Calculated properties

Stillinger-Weber (force field) gives CdHg5Te6 [P31m, No. 157] a bulk modulus K of 42 GPa.
SevenNet-l3i5 (machine-learned potential) predicts that a neutral Pd vacancy (site 3 of 3) in Pd5Ag4Zn [P4/mmm] (40-atom cell, from the pure elements) has an E_f of 1.24 eV.
HSE12s gives Ta_Hf in Hf2Si [I4/mcm, No. 140] (1 in 16) a DOS within ~0.4 eV of E_F of 0.309 states/eV per atom.
r2SCAN predicts that Ca6O5F [C2/m, No. 12] has a calculated band-gap energy of 0.00 eV.
PBEsol gives V2SnO6 [Cm] (remark: doubtful: the cell and its end members may not have kept one structure) an excess enthalpy over a mechanical mixture of C2/m SnO2 and C2/m VO2 of 74.81 meV/atom.
HSE06 gives a neutral Si vacancy in MgZn3Si2O8 [C2] (28-atom cell) (remark: doubtful) a calculated widest band gap in the vicinity of the Fermi level of 2.629 eV.
AM05 gives Al_Ga in MgGa2SnAs4 [I-42m, No. 121] (1 in 8) (remark: doubtful: it includes the strain energy of another functional's geometry) a substitution energy of -0.18 eV.
vdW-DF predicts that the (001) surface of V3Ni2 [I4/mmm] (9.5 Å film) has a work function of 4.61 eV.
LDA gives neutral Cu_i in ScMnF5 [C2/c, No. 15] (28-atom cell) a total magnetic moment per cell of 19 Bohr magnetons and a maximum local spin moment of 4.862 Bohr magnetons.
rVV10 predicts that CrCoTe2Br2 [P-1, No. 2] has a net magnetization of 0.50 μB per atom.
PBEsol+DMFT gives neutral Ni_Au in ScNi4Au [F-43m, No. 216] (24-atom cell) a maximum dynamically screened moment of a d shell in the paramagnetic state of 0.536 Bohr magnetons and a max. d-shell μ_inst of 1.039 Bohr magnetons.
HSE06 predicts that YFeF6 [Fm-3m] has a calculated band-gap energy of 5.35 eV.